First-principles data

At the r2SCAN+rVV10 level, PbSr (space group Cmcm) shows a net magnetic moment μ of 0.00 μB per atom.
At the a learned potential, on a structure that the potential relaxed and DFT didn't level, CaNb2AlC2 (space group P63/mmc) shows a MLIP-relaxed volume (no DFT relaxation) of 15.04 A^3/atom, an E_f (MLIP energy and geometry, not DFT-relaxed) of -0.259 eV atom⁻¹ and a ML-potential decomposition energy (negative if stable, structure relaxed by the potential and not by DFT) of 301 meV/atom.